1. O₆RuSnSr₂ [#225]: r2SCAN meta-GGA calculated bandgap energy 0.00 eV
2. AlGd₃O [#221]: r2SCAN meta-GGA modulus of elasticity in shear 51.5 GPa, E-modulus 128 GPa, Poisson's coefficient ν 0.25, density ρ 7.82 g cm⁻³, bulk modulus B 84.8 GPa, universal anisotropic index 0.01